DFT results

With r2SCAN meta-GGA, we obtain for PdAuAl4 (I41/amd) a magnetization M of 0.0 Bohr magnetons per atom.
Calculations on Ag1 Al1 S2 (R$\bar{3}$m) with r²SCAN+rVV10 yield a magnetization M of 0.0 Bohr magnetons per atom.
With HSE06 hybrid DFT, we obtain for Li3 Sb1 Te3 (R3m) a magnetization M of 0.0 Bohr magnetons per atom.
With DFT (PBEsol), we obtain for Mg3 Pd4 Sb4 (P$\bar{4}$3m) a magnetization M of 0.0 Bohr magnetons per atom.
Calculations on CaB3O5F (P21) with r2SCAN meta-GGA yield a magnetization M of 0.0 Bohr magnetons per atom.
With r2SCAN meta-GGA, we obtain for orthorhombic CsPbCl$_3$ (Pnma) a magnetization M of 0.0 Bohr magnetons per atom.
With r2SCAN meta-GGA, we obtain for La3O4Cl (P4/mmm) a magnetization M of 0.0 Bohr magnetons per atom.
With r2SCAN meta-GGA, we obtain for P3 Sb1 Sr2 Zn2 (Imm2) a magnetization M of 0.0 Bohr magnetons per atom.
With HSE06 hybrid DFT, we obtain for Be1 Li4 P2 (P$\bar{4}$m2) a magnetization M of 0.0 Bohr magnetons per atom.
With r2SCAN meta-GGA, we obtain for SrCa2PN (Cc) a magnetization M of 0.0 Bohr magnetons per atom.
Calculations on Ag2 Ca3 Pb3 Zn1 (P$\bar{6}$m2) with DFT (PBEsol) yield a magnetization M of 0.0 Bohr magnetons per atom.
With r2SCAN meta-GGA, we obtain for Zr6MoSb2 (P-62m) a magnetization M of 0.0 Bohr magnetons per atom.